Q: What does DFT (r2SCAN) give for ordered Hf0.5Zr2.5In2 (P4/mmm)?
A: The bulk modulus B0 is 100 GPa.

Task: estimate the DFT (r2SCAN) result for pyrochlore Ho2Sn2O7.
Answer: bulk modulus B0 191 GPa

Q: What does r2SCAN+U+rVV10 give for (NH4)2CrF5·6H2O (P-3c1)?
A: The bulk modulus B0 is 29 GPa.

Q: What does DFT (r2SCAN) give for ZrAgZn2 (P4/mmm)?
A: The bulk modulus B0 is 108 GPa.

Q: What does DFT (r2SCAN) give for ZrRu5Al4 (P4/mmm)?
A: The bulk modulus B0 is 211 GPa.

Task: estimate the DFT (r2SCAN) result for LaRh2GaGe (I4mm).
Answer: bulk modulus B0 119 GPa

Q: What does DFT (r2SCAN) give for Ti2Ta4W3 (P-3m1)?
A: The bulk modulus B0 is 211 GPa.

Task: estimate the r2SCAN+rVV10 result for RbSb2Se4 (P-1).
Answer: bulk modulus B0 22 GPa

Q: What does DFT (r2SCAN) give for V4P2N (Pbam)?
A: The bulk modulus B0 is 204 GPa.

Task: estimate the DFT (r2SCAN) result for Mn4CuZnN2 (Amm2).
Answer: bulk modulus B0 112 GPa

Q: What does r2SCAN+rVV10 give for AgAlSiSe4 (I-4)?
A: The bulk modulus B0 is 39 GPa.

Q: What does r2SCAN+U give for BaMn2(P2O7)2 (P-1)?
A: The bulk modulus B0 is 61 GPa.